Relaxed structures from a DFT study of SiH4 adsorbed on Si-terminated TaSi2(10-12) precovered with 3.9 N(CH3)2 per nm²

They can include metastable forms and reference structures, such as a clean host or a free molecule. Learned potentials proposed many of the starting structures, and made any amorphous part.

A slab (C12H40N6Si61Ta27), relaxed in rev-vdW-DF2 with the first 45 atoms held:
146
Lattice="14.3049 0 0 -4.6427 10.6756 0 0 0 27.5" pbc="T T F"
Si 10.787 1.638 6
Si 6.519 2.264 6.038
Si -0.298 5.197 6
Si 9.74 5.822 6.038
Si 2.923 8.755 6
Si -1.344 9.381 6.038
Si 13.721 0.529 6.488
Si 2.636 4.087 6.488
Si 5.857 7.646 6.488
Ta 8.317 0.564 6.88
Si 4.068 1.101 6.86
Ta 11.538 4.123 6.88
Si 7.289 4.66 6.86
Ta 0.454 7.681 6.88
Si 10.509 8.218 6.86
Ta 0.257 3.004 7.31
Ta 3.478 6.563 7.31
Ta 6.698 10.121 7.31
Ta 1.67 0.107 7.74
Ta 4.891 3.665 7.74
Ta 8.112 7.224 7.74
Si 9.069 3.049 7.759
Si -2.015 6.607 7.759
Si 1.205 10.166 7.759
Si 12.182 1.921 8.132
Si 1.098 5.48 8.132
Si 4.319 9.038 8.132
Si 6.761 2.045 8.581
Si 2.493 2.671 8.62
Si 9.981 5.604 8.581
Si 5.714 6.229 8.62
Si -1.103 9.162 8.581
Si 8.935 9.788 8.62
Si 9.695 0.936 9.069
Si -1.389 4.494 9.069
Si 1.831 8.053 9.069
Si 0.042 1.508 9.442
Si 3.263 5.067 9.442
Si 6.483 8.625 9.442
Ta 4.291 0.971 9.461
Ta 7.512 4.53 9.461
Ta 10.733 8.088 9.461
Ta 10.536 3.411 9.891
Ta -0.548 6.97 9.891
Ta 2.672 10.528 9.891
Ta 11.956 0.53 10.284
Si 5.024 3.452 10.294
Ta 0.861 4.09 10.291
Si 8.279 7.011 10.306
Ta 4.077 7.627 10.288
Si -2.79 10.545 10.333
Si 8.187 2.319 10.679
Si 11.403 5.878 10.741
Si 0.305 9.424 10.736
Si 4.921 10.17 11.103
Si 2.668 2.448 11.222
Si 12.773 3.088 11.168
Si 1.682 6.634 11.189
Si 9.142 9.577 11.2
Si 5.897 6.06 11.302
Si 5.672 1.374 11.691
Si 8.919 4.902 11.737
Si -2.207 8.446 11.751
Ta 0.272 1.406 12.002
Ta 3.494 4.976 12.008
Ta 6.754 8.536 11.963
Si 10.376 1.89 12.155
Si 2.552 8.995 12.18
Ta 6.516 3.799 12.34
Si -0.773 5.479 12.31
Ta 9.763 7.358 12.369
Ta 3.309 0.248 12.496
Ta 7.939 0.857 12.797
Si 12.203 0.363 12.889
Si 1.046 3.863 12.878
Ta 11.143 4.358 12.885
Si 4.335 7.419 12.934
Ta 0.047 8.011 12.933
Si 4.136 2.756 13.129
Si -3.815 9.787 13.187
Si 7.355 6.336 13.318
Si 8.744 3.185 13.526
Si 5.138 9.877 13.482
Si 1.06 10.367 13.476
Si 13.012 2.701 13.787
Si 1.629 6.066 13.811
Si -2.398 6.76 13.851
H 3.035 0.512 14.347
N 6.748 0.421 14.802
H -0.053 8.171 14.787
Si -1.071 9.624 14.793
N 9.871 3.616 14.889
H 10.601 1.602 14.975
H 5.777 2.302 14.999
N 6.95 6.495 15.025
H 6.131 4.572 15.24
H 7.699 8.461 15.174
H 2.942 9.175 15.168
H -0.147 0.47 15.313
H 2.222 3.602 15.28
H 9.089 5.514 15.402
N -0.907 2.427 15.474
N 1.96 5.689 15.5
H -2.322 9.27 15.511
C 6.275 1.551 15.624
C 10.23 2.388 15.64
N -2.511 6.848 15.631
H 9.788 7.487 15.572
C 7.053 7.762 15.726
C 2.684 10.089 15.717
C 6.14 5.545 15.755
H 5.091 5.894 15.83
H 6.057 8.244 15.844
C 9.451 4.606 15.887
H -0.22 10.167 15.911
C -0.19 1.3 16.032
H -1.699 4.302 15.968
C 2.475 4.415 15.976
H 7.139 2.029 16.118
H 3.574 4.421 16.105
H -0.517 6.319 16.059
H 9.342 2.008 16.179
H 1.569 7.641 16.154
H 3.599 10.495 16.179
H 0.854 1.563 16.304
C 10.625 7.415 16.279
H 5.568 1.2 16.397
H 11.003 2.626 16.38
C -1.061 3.524 16.41
H 8.641 4.193 16.52
H 10.307 4.844 16.532
C 2.088 6.738 16.495
C -1.385 6.784 16.54
H 1.957 9.844 16.512
H -0.09 3.984 16.67
H 3.149 6.998 16.695
H 7.472 7.608 16.74
H -3.479 8.441 16.65
H 6.526 5.404 16.784
H -1.089 7.792 16.907
H 13.61 0.939 16.95
H 2.027 4.173 16.958
H 10.318 6.809 17.152
H 12.78 3.178 17.356
H -1.652 6.188 17.434
H 1.638 6.418 17.454

A slab (C12H40N6Si61Ta27), relaxed in rev-vdW-DF2 with the first 45 atoms held:
146
Lattice="14.3049 0 0 -4.6427 10.6756 0 0 0 27.5" pbc="T T F"
Si 10.787 1.638 6
Si 6.519 2.264 6.038
Si -0.298 5.197 6
Si 9.74 5.822 6.038
Si 2.923 8.755 6
Si -1.344 9.381 6.038
Si 13.721 0.529 6.488
Si 2.636 4.087 6.488
Si 5.857 7.646 6.488
Ta 8.317 0.564 6.88
Si 4.068 1.101 6.86
Ta 11.538 4.123 6.88
Si 7.289 4.66 6.86
Ta 0.454 7.681 6.88
Si 10.509 8.218 6.86
Ta 0.257 3.004 7.31
Ta 3.478 6.563 7.31
Ta 6.698 10.121 7.31
Ta 1.67 0.107 7.74
Ta 4.891 3.665 7.74
Ta 8.112 7.224 7.74
Si 9.069 3.049 7.759
Si -2.015 6.607 7.759
Si 1.205 10.166 7.759
Si 12.182 1.921 8.132
Si 1.098 5.48 8.132
Si 4.319 9.038 8.132
Si 6.761 2.045 8.581
Si 2.493 2.671 8.62
Si 9.981 5.604 8.581
Si 5.714 6.229 8.62
Si -1.103 9.162 8.581
Si 8.935 9.788 8.62
Si 9.695 0.936 9.069
Si -1.389 4.494 9.069
Si 1.831 8.053 9.069
Si 0.042 1.508 9.442
Si 3.263 5.067 9.442
Si 6.483 8.625 9.442
Ta 4.291 0.971 9.461
Ta 7.512 4.53 9.461
Ta 10.733 8.088 9.461
Ta 10.536 3.411 9.891
Ta -0.548 6.97 9.891
Ta 2.672 10.528 9.891
Ta 11.954 0.527 10.288
Si 5.031 3.439 10.301
Ta 0.865 4.072 10.273
Si 8.252 6.994 10.288
Ta 4.084 7.639 10.285
Si -2.802 10.591 10.369
Si 8.169 2.322 10.693
Si 11.392 5.873 10.697
Si 0.304 9.426 10.736
Si 1.698 6.626 11.149
Si 2.694 2.425 11.218
Si 12.761 3.079 11.184
Si 5.904 6.022 11.228
Si 4.938 10.199 11.156
Si 9.099 9.587 11.26
Si 5.662 1.364 11.725
Si 8.865 4.903 11.745
Si -2.217 8.472 11.718
Ta 0.261 1.425 12.014
Ta 3.495 4.96 12.008
Ta 6.727 8.502 11.995
Si 10.362 1.918 12.152
Si -0.651 5.434 12.188
Si 2.548 9.02 12.184
Ta 9.739 7.318 12.32
Ta 6.494 3.803 12.38
Ta 3.284 0.219 12.581
Ta 7.963 0.842 12.82
Si 1.194 3.913 12.841
Si 12.204 0.461 12.924
Ta 11.154 4.405 12.886
Si 4.369 7.53 12.876
Ta 0.072 7.983 12.919
Si 4.081 2.713 13.194
Si 7.306 6.244 13.197
Si -3.907 9.846 13.32
Si 8.742 3.195 13.535
Si -2.269 6.75 13.484
Si 1.043 10.376 13.504
Si 2.107 6.516 13.789
Si 5.394 10.024 13.785
Si -0.975 3.32 13.892
H 2.895 0.108 14.465
N 6.745 0.39 14.829
N 9.863 3.845 14.835
H 0.165 7.951 14.767
H 9.755 7.553 14.897
Si -1.011 9.335 14.87
H 10.67 1.905 15.021
H 5.87 2.321 15.03
H 4.423 5.358 14.98
N 9.882 9.648 14.986
H 8.867 5.691 15.142
H 2.907 9.13 15.18
H 1.468 2.621 15.362
H 4.854 7.645 15.357
N 5.86 9.483 15.421
H 0.065 1.002 15.461
N 2.55 6.218 15.469
N -0.429 3.543 15.552
C 9.561 8.379 15.602
H -2.141 8.724 15.641
C 6.296 1.526 15.655
C 10.326 2.716 15.669
C 9.37 4.911 15.725
C 2.656 10.043 15.738
H 11.865 0.377 15.788
C 3.713 5.413 15.82
C 0.362 0.058 15.932
H 8.497 8.319 15.895
H -2.058 4.804 15.967
H -0.194 9.949 15.976
C 0.872 3.187 16.093
H 3.445 4.371 16.081
C 5.392 8.283 16.07
H 7.166 1.942 16.193
H 3.571 10.434 16.209
H 1.404 0.159 16.304
H 9.5 2.343 16.303
H 11.152 3.027 16.322
H 10.207 5.363 16.281
C 6.586 10.34 16.335
H 5.541 1.197 16.392
H 1.429 4.099 16.356
H 8.641 4.499 16.448
H 0.947 7.259 16.364
C -1.152 4.425 16.455
H 6.242 7.697 16.478
H 10.194 8.182 16.491
H 1.919 9.794 16.521
C 1.871 6.737 16.644
H -0.532 5.3 16.72
H 4.233 5.854 16.689
H 9.375 10.574 16.808
H 4.704 8.497 16.916
H 10.561 0.238 17.014
H 0.773 2.574 17.009
H 7.243 9.728 16.979
H 2.52 7.447 17.193
H -1.425 3.913 17.401
H 1.609 5.928 17.351

A slab (C12H40N6Si61Ta27), relaxed in rev-vdW-DF2 with the first 45 atoms held:
146
Lattice="14.3049 0 0 -4.6427 10.6756 0 0 0 27.5" pbc="T T F"
Si 10.787 1.638 6
Si 6.519 2.264 6.038
Si -0.298 5.197 6
Si 9.74 5.822 6.038
Si 2.923 8.755 6
Si -1.344 9.381 6.038
Si 13.721 0.529 6.488
Si 2.636 4.087 6.488
Si 5.857 7.646 6.488
Ta 8.317 0.564 6.88
Si 4.068 1.101 6.86
Ta 11.538 4.123 6.88
Si 7.289 4.66 6.86
Ta 0.454 7.681 6.88
Si 10.509 8.218 6.86
Ta 0.257 3.004 7.31
Ta 3.478 6.563 7.31
Ta 6.698 10.121 7.31
Ta 1.67 0.107 7.74
Ta 4.891 3.665 7.74
Ta 8.112 7.224 7.74
Si 9.069 3.049 7.759
Si -2.015 6.607 7.759
Si 1.205 10.166 7.759
Si 12.182 1.921 8.132
Si 1.098 5.48 8.132
Si 4.319 9.038 8.132
Si 6.761 2.045 8.581
Si 2.493 2.671 8.62
Si 9.981 5.604 8.581
Si 5.714 6.229 8.62
Si -1.103 9.162 8.581
Si 8.935 9.788 8.62
Si 9.695 0.936 9.069
Si -1.389 4.494 9.069
Si 1.831 8.053 9.069
Si 0.042 1.508 9.442
Si 3.263 5.067 9.442
Si 6.483 8.625 9.442
Ta 4.291 0.971 9.461
Ta 7.512 4.53 9.461
Ta 10.733 8.088 9.461
Ta 10.536 3.411 9.891
Ta -0.548 6.97 9.891
Ta 2.672 10.528 9.891
Ta 11.947 0.524 10.286
Si 5.035 3.44 10.287
Ta 0.861 4.084 10.297
Si 8.274 7.019 10.3
Ta 4.081 7.634 10.287
Si -2.817 10.556 10.3
Si 8.185 2.311 10.701
Si 11.401 5.866 10.718
Si 0.309 9.426 10.723
Si 4.899 10.176 11.128
Si 2.682 2.474 11.233
Si 12.77 3.075 11.19
Si 1.693 6.63 11.188
Si 9.146 9.6 11.213
Si 5.893 6.067 11.299
Si 5.655 1.357 11.722
Si 8.927 4.91 11.733
Si -2.178 8.481 11.739
Ta 0.294 1.406 12
Ta 3.521 4.966 11.996
Ta 6.751 8.557 11.966
Si 10.348 1.91 12.185
Si -0.737 5.463 12.199
Si 2.49 9.03 12.197
Ta 6.509 3.808 12.326
Ta 3.294 0.261 12.374
Ta 9.75 7.382 12.353
Si 12.177 0.354 12.877
Ta 7.902 0.866 12.858
Si 1.073 3.884 12.907
Ta 11.165 4.365 12.891
Si 4.298 7.434 12.925
Ta 0.083 7.939 12.884
Si 4.113 2.702 13.173
Si -3.766 9.802 13.178
Si 7.356 6.339 13.281
Si 5.088 9.855 13.513
Si 8.722 3.254 13.566
Si -2.334 6.786 13.566
Si 0.893 10.322 13.601
Si 12.945 2.583 13.832
Si 1.845 6.122 13.822
N 6.688 0.444 14.829
N -1.243 7.537 14.85
N 9.886 3.846 14.869
H 5.718 2.324 15.048
N 6.974 6.457 14.988
H -2.006 9.523 15.007
H 6.055 4.575 15.139
H 13.425 0.004 15.178
H 10.433 1.795 15.156
H 9.374 5.887 15.185
H 7.899 8.335 15.198
H 2.925 9.222 15.196
H 2.336 3.596 15.275
H -0.476 5.606 15.273
N 13.305 2.088 15.489
N 2.275 5.696 15.486
C -1.681 8.695 15.648
C 6.219 1.567 15.662
C 10.193 2.689 15.746
C 6.133 5.521 15.698
C 7.219 7.668 15.748
C 2.639 10.124 15.748
C 9.623 4.992 15.76
H 5.108 5.919 15.819
C -0.834 6.492 15.807
C 13.655 0.759 15.943
H 6.278 8.226 15.945
C 2.63 4.383 15.984
H 1.966 7.658 16.142
H 0.429 0.669 16.183
H 7.083 2.038 16.161
H -1.267 4.031 16.232
H 3.717 4.273 16.176
H 3.54 10.55 16.221
H 10.535 5.192 16.349
H -2.512 8.416 16.324
H -0.827 9.047 16.256
H 5.512 1.209 16.432
H 9.32 2.467 16.389
H 11.044 2.933 16.393
C -0.843 3.07 16.544
H 8.798 4.765 16.462
H -1.69 6.214 16.453
C 2.443 6.732 16.483
H -0.03 6.872 16.451
H 1.911 9.856 16.538
H 2.888 1.231 16.618
H 6.537 5.306 16.708
H 3.51 6.957 16.692
H 7.676 7.423 16.728
H 0.219 3.228 16.81
H 13.081 0.504 16.857
H 2.108 4.193 16.942
H 1.98 6.433 17.444
H 12.941 2.744 17.467
Si 2.746 0.978 18.081
H -2.667 10.397 18.306
H 4.099 0.837 18.694
H 2.031 2.116 18.725

A slab (C12H40N6Si61Ta27), relaxed in rev-vdW-DF2 with the first 45 atoms held:
146
Lattice="14.3049 0 0 -4.6427 10.6756 0 0 0 27.5" pbc="T T F"
Si 10.787 1.638 6
Si 6.519 2.264 6.038
Si -0.298 5.197 6
Si 9.74 5.822 6.038
Si 2.923 8.755 6
Si -1.344 9.381 6.038
Si 13.721 0.529 6.488
Si 2.636 4.087 6.488
Si 5.857 7.646 6.488
Ta 8.317 0.564 6.88
Si 4.068 1.101 6.86
Ta 11.538 4.123 6.88
Si 7.289 4.66 6.86
Ta 0.454 7.681 6.88
Si 10.509 8.218 6.86
Ta 0.257 3.004 7.31
Ta 3.478 6.563 7.31
Ta 6.698 10.121 7.31
Ta 1.67 0.107 7.74
Ta 4.891 3.665 7.74
Ta 8.112 7.224 7.74
Si 9.069 3.049 7.759
Si -2.015 6.607 7.759
Si 1.205 10.166 7.759
Si 12.182 1.921 8.132
Si 1.098 5.48 8.132
Si 4.319 9.038 8.132
Si 6.761 2.045 8.581
Si 2.493 2.671 8.62
Si 9.981 5.604 8.581
Si 5.714 6.229 8.62
Si -1.103 9.162 8.581
Si 8.935 9.788 8.62
Si 9.695 0.936 9.069
Si -1.389 4.494 9.069
Si 1.831 8.053 9.069
Si 0.042 1.508 9.442
Si 3.263 5.067 9.442
Si 6.483 8.625 9.442
Ta 4.291 0.971 9.461
Ta 7.512 4.53 9.461
Ta 10.733 8.088 9.461
Ta 10.536 3.411 9.891
Ta -0.548 6.97 9.891
Ta 2.672 10.528 9.891
Ta 11.949 0.518 10.291
Si 5.036 3.432 10.284
Ta 0.869 4.088 10.312
Si 8.266 7.019 10.289
Ta 4.078 7.63 10.278
Si -2.822 10.559 10.344
Si 8.184 2.304 10.7
Si 11.402 5.861 10.7
Si 0.314 9.4 10.734
Si 4.896 10.171 11.124
Si 2.69 2.463 11.187
Si 12.791 3.069 11.2
Si 1.685 6.628 11.172
Si 9.148 9.586 11.208
Si 5.892 6.067 11.295
Si 5.679 1.316 11.713
Si 8.926 4.889 11.695
Si -2.165 8.473 11.739
Ta 3.516 4.989 11.997
Ta 6.739 8.552 11.966
Ta 0.306 1.386 12.156
Si 10.336 1.907 12.184
Si -0.75 5.437 12.164
Si 2.507 9.021 12.187
Ta 6.518 3.806 12.321
Ta 9.754 7.338 12.329
Ta 3.299 0.27 12.482
Si 12.145 0.336 12.884
Ta 7.904 0.869 12.864
Si 1.074 4.001 12.937
Ta 11.139 4.365 12.864
Si 4.308 7.454 12.904
Ta 0.098 7.911 12.888
Si 4.19 2.774 13.065
Si -3.842 9.632 13.228
Si 7.381 6.326 13.263
Si -2.305 6.743 13.523
Si 5.09 9.866 13.512
Si 8.713 3.271 13.563
Si 0.92 10.267 13.609
Si 12.789 2.555 13.88
Si 1.96 6.261 13.86
H 0.32 1.493 14.003
H 3.387 0.262 14.348
Si 1.87 1.191 14.428
N 6.645 0.464 14.837
N 9.852 3.907 14.864
N -1.244 7.374 14.871
H 5.595 2.313 14.987
N 6.984 6.542 14.957
H 2.227 2.468 15.126
H 5.784 4.824 15.115
H -0.474 5.418 15.071
H 9.405 5.97 15.122
H 10.328 1.852 15.225
H 8.123 8.304 15.153
H -2.101 9.282 15.196
H 2.977 9.305 15.279
H 12.395 0.113 15.416
H 3.365 4.135 15.353
H 1.397 0.336 15.583
C 6.095 1.579 15.632
N 13.113 2.091 15.575
N 2.381 5.988 15.553
C 9.582 5.077 15.722
C 5.995 5.759 15.656
C -0.868 6.218 15.707
H 5.041 6.318 15.739
C 7.356 7.732 15.697
C 10.145 2.781 15.782
C -1.708 8.441 15.768
C 2.655 10.218 15.792
H 6.48 8.397 15.862
H -0.086 3.823 16.025
C 2.931 4.777 16.132
H 1.589 7.837 16.144
H 8.184 0.034 16.229
C 12.772 0.817 16.173
H 6.916 2.094 16.159
H -1.748 5.837 16.257
H 5.369 1.202 16.378
H 11.031 3.021 16.386
H 8.711 4.894 16.379
H 10.468 5.249 16.358
H -0.108 6.511 16.44
H -2.507 8.069 16.439
H -0.863 8.795 16.386
H 9.283 2.62 16.458
C -0.576 2.986 16.534
C 2.203 7.023 16.549
H 1.954 9.955 16.605
H 13.656 0.356 16.656
H 2.158 4.197 16.672
H 6.334 5.511 16.683
H 7.757 7.455 16.693
H 3.726 5.017 16.862
H 3.176 7.447 16.878
H 11.984 0.925 16.951
H 0.205 2.447 17.104
H -1.298 3.395 17.276
H 1.704 6.625 17.455

A slab (C12H40N6Si61Ta27), relaxed in rev-vdW-DF2 with the first 45 atoms held:
146
Lattice="14.3049 0 0 -4.6427 10.6756 0 0 0 27.5" pbc="T T F"
Si 10.787 1.638 6
Si 6.519 2.264 6.038
Si -0.298 5.197 6
Si 9.74 5.822 6.038
Si 2.923 8.755 6
Si -1.344 9.381 6.038
Si 13.721 0.529 6.488
Si 2.636 4.087 6.488
Si 5.857 7.646 6.488
Ta 8.317 0.564 6.88
Si 4.068 1.101 6.86
Ta 11.538 4.123 6.88
Si 7.289 4.66 6.86
Ta 0.454 7.681 6.88
Si 10.509 8.218 6.86
Ta 0.257 3.004 7.31
Ta 3.478 6.563 7.31
Ta 6.698 10.121 7.31
Ta 1.67 0.107 7.74
Ta 4.891 3.665 7.74
Ta 8.112 7.224 7.74
Si 9.069 3.049 7.759
Si -2.015 6.607 7.759
Si 1.205 10.166 7.759
Si 12.182 1.921 8.132
Si 1.098 5.48 8.132
Si 4.319 9.038 8.132
Si 6.761 2.045 8.581
Si 2.493 2.671 8.62
Si 9.981 5.604 8.581
Si 5.714 6.229 8.62
Si -1.103 9.162 8.581
Si 8.935 9.788 8.62
Si 9.695 0.936 9.069
Si -1.389 4.494 9.069
Si 1.831 8.053 9.069
Si 0.042 1.508 9.442
Si 3.263 5.067 9.442
Si 6.483 8.625 9.442
Ta 4.291 0.971 9.461
Ta 7.512 4.53 9.461
Ta 10.733 8.088 9.461
Ta 10.536 3.411 9.891
Ta -0.548 6.97 9.891
Ta 2.672 10.528 9.891
Ta 11.942 0.516 10.289
Si 5.061 3.456 10.299
Ta 0.859 4.075 10.285
Si 8.262 6.997 10.284
Ta 4.082 7.64 10.289
Si -2.812 10.575 10.296
Si 8.174 2.303 10.719
Si 11.405 5.866 10.705
Si 0.321 9.426 10.704
Si 12.772 3.058 11.121
Si 1.68 6.62 11.136
Si 5.922 6.033 11.222
Si 4.914 10.183 11.186
Si 2.69 2.507 11.287
Si 9.112 9.611 11.28
Si 5.706 1.344 11.744
Si 8.88 4.913 11.728
Si -2.193 8.474 11.734
Ta 0.314 1.431 11.975
Ta 3.532 4.988 11.972
Ta 6.745 8.513 11.996
Si 10.354 1.91 12.181
Si -0.722 5.473 12.183
Si 2.483 9.024 12.179
Ta 3.303 0.251 12.338
Ta 9.734 7.356 12.324
Ta 6.532 3.812 12.357
Si 12.153 0.3 12.923
Ta 7.959 0.792 12.893
Si 1.118 3.884 12.918
Ta 11.13 4.414 12.867
Si 4.315 7.466 12.881
Ta 0.043 7.966 12.873
Si 7.331 6.241 13.182
Si 4.134 2.762 13.31
Si -3.802 9.899 13.303
Si 12.914 2.697 13.499
Si 1.877 6.292 13.526
Si 8.76 3.192 13.585
Si -2.353 6.779 13.575
Si 0.867 10.367 13.582
Si 5.097 9.676 13.835
N 9.898 3.966 14.837
N -1.159 7.438 14.84
N 6.703 0.267 14.872
N 3.833 2.951 15.031
N 9.987 9.891 14.989
H 4.77 4.835 15.114
H -0.484 5.424 15.093
H 8.903 5.827 15.077
H 9.7 7.818 15.141
H 2.594 8.886 15.136
H 0.54 1.292 15.217
H 10.782 2.067 15.176
H 6.175 2.299 15.215
H 5.632 7.114 15.19
H -1.89 9.406 15.183
H 2.862 1.111 15.302
N 5.515 9.201 15.491
C 9.38 8.748 15.637
H 8.275 8.791 15.585
C 0.108 0.432 15.743
C 10.495 2.961 15.741
C 4.14 4.182 15.734
C 9.412 5.069 15.684
C -0.665 6.327 15.69
C -1.49 8.557 15.743
C 2.387 9.782 15.735
C 6.48 1.412 15.775
H 13.329 0.637 15.878
C 3.069 2.042 15.851
H 3.213 4.739 15.992
C 5.666 7.856 16.001
H 2.103 2.497 16.148
H 9.982 0.497 16.183
H 11.397 3.382 16.218
H 10.268 5.54 16.199
H 0.278 6.632 16.172
H 7.425 1.631 16.301
H -0.573 8.878 16.265
H 8.698 4.692 16.441
H 1.537 9.568 16.409
H 3.264 10.016 16.351
H 5.709 1.169 16.53
H 9.769 2.681 16.529
H -1.411 6.09 16.472
H 6.628 7.726 16.535
H -2.232 8.241 16.5
C 5.69 10.194 16.531
H 4.676 3.965 16.681
H 4.856 7.614 16.72
H 9.68 8.694 16.703
H 0.565 0.358 16.751
H 3.611 1.791 16.786
H 6.751 10.291 16.838
H 2.453 6.954 17.013
H 5.114 9.927 17.441
Si 2.571 6.9 18.497
H 3.711 6.02 18.877
H 2.805 8.275 19.024
H 1.307 6.357 19.074

A slab (C12H40N6Si61Ta27), relaxed in rev-vdW-DF2 with the first 45 atoms held:
146
Lattice="14.3049 0 0 -4.6427 10.6756 0 0 0 27.5" pbc="T T F"
Si 10.787 1.638 6
Si 6.519 2.264 6.038
Si -0.298 5.197 6
Si 9.74 5.822 6.038
Si 2.923 8.755 6
Si -1.344 9.381 6.038
Si 13.721 0.529 6.488
Si 2.636 4.087 6.488
Si 5.857 7.646 6.488
Ta 8.317 0.564 6.88
Si 4.068 1.101 6.86
Ta 11.538 4.123 6.88
Si 7.289 4.66 6.86
Ta 0.454 7.681 6.88
Si 10.509 8.218 6.86
Ta 0.257 3.004 7.31
Ta 3.478 6.563 7.31
Ta 6.698 10.121 7.31
Ta 1.67 0.107 7.74
Ta 4.891 3.665 7.74
Ta 8.112 7.224 7.74
Si 9.069 3.049 7.759
Si -2.015 6.607 7.759
Si 1.205 10.166 7.759
Si 12.182 1.921 8.132
Si 1.098 5.48 8.132
Si 4.319 9.038 8.132
Si 6.761 2.045 8.581
Si 2.493 2.671 8.62
Si 9.981 5.604 8.581
Si 5.714 6.229 8.62
Si -1.103 9.162 8.581
Si 8.935 9.788 8.62
Si 9.695 0.936 9.069
Si -1.389 4.494 9.069
Si 1.831 8.053 9.069
Si 0.042 1.508 9.442
Si 3.263 5.067 9.442
Si 6.483 8.625 9.442
Ta 4.291 0.971 9.461
Ta 7.512 4.53 9.461
Ta 10.733 8.088 9.461
Ta 10.536 3.411 9.891
Ta -0.548 6.97 9.891
Ta 2.672 10.528 9.891
Ta 11.949 0.513 10.288
Si 5.033 3.46 10.322
Ta 0.863 4.082 10.306
Si 8.282 7.007 10.32
Ta 4.084 7.63 10.287
Si -2.796 10.543 10.329
Si 8.144 2.351 10.684
Si 11.409 5.87 10.716
Si 0.304 9.436 10.731
Si 4.945 10.204 11.131
Si 2.682 2.428 11.196
Si 12.803 3.115 11.182
Si 1.674 6.641 11.185
Si 9.15 9.562 11.168
Si 5.902 6.034 11.305
Si 5.658 1.407 11.713
Si 8.844 4.938 11.738
Si -2.172 8.411 11.679
Ta 0.279 1.365 12.034
Ta 3.463 4.977 11.994
Ta 6.74 8.548 12.008
Si 10.359 1.867 12.061
Si 2.531 9.032 12.156
Si -0.732 5.463 12.284
Ta 6.525 3.81 12.43
Ta 9.795 7.332 12.397
Ta 3.292 0.24 12.531
Ta 7.933 0.883 12.845
Ta 11.093 4.395 12.832
Si 1.089 3.806 12.899
Si 4.252 7.437 12.901
Ta 0.046 8.024 12.934
Si 4.036 2.767 13.183
Si 7.416 6.36 13.237
Si -3.725 9.732 13.169
Si 12.406 2.013 13.267
Si 8.872 3.206 13.447
Si 5.032 9.809 13.486
Si 1.03 10.381 13.48
Si 8.129 10.193 13.586
Si 1.607 6.031 13.783
Si -2.297 6.752 13.788
H 3.047 0.433 14.406
N 6.771 5.255 14.579
H 4.668 5.628 14.61
N 12.008 3.068 14.708
N 6.724 0.432 14.801
H 0.051 8.112 14.781
Si -1.09 9.536 14.821
H -0.57 4.295 14.921
H 5.846 2.363 14.983
H 10.336 1.792 15.118
H 8.775 4.892 15.24
H 2.911 9.189 15.192
H 2.144 3.608 15.298
C 5.517 5.547 15.295
N 8.127 10.215 15.357
H 0.124 0.831 15.509
C -1.214 3.647 15.524
N 1.921 5.704 15.491
H 9.821 6.851 15.465
H 6.564 8.813 15.513
C 6.268 1.573 15.617
C 11.053 2.434 15.649
N -2.402 6.6 15.56
H -2.33 9.115 15.553
C 7.764 5.011 15.651
C 2.655 10.109 15.73
H 5.6 6.483 15.882
H -0.246 10.078 15.948
H -0.594 2.857 15.978
H 5.314 4.719 15.996
C 13.868 0.105 16.118
C 2.205 4.399 16.061
H -0.371 6.349 16.058
H 1.652 7.694 16.089
C 7.361 9.257 16.128
H 7.138 1.983 16.158
H 10.502 3.217 16.198
H 7.497 4.101 16.212
C 10.627 6.814 16.212
H 3.571 10.521 16.186
H 5.506 1.247 16.348
H -1.668 4.241 16.326
H 11.599 1.804 16.374
H 7.769 5.864 16.355
H 9.939 9.997 16.443
H 3.215 4.359 16.512
C -1.313 6.678 16.51
C 2.104 6.768 16.459
H 8.001 8.429 16.502
H 1.925 9.877 16.526
H 3.178 6.96 16.67
H 10.618 7.779 16.763
H 1.477 4.161 16.861
H 10.412 6.008 16.943
H -1.181 7.708 16.907
H 13.494 0.617 17.026
H 6.895 9.743 17.008
H -1.525 6.034 17.385
H 1.619 6.509 17.42
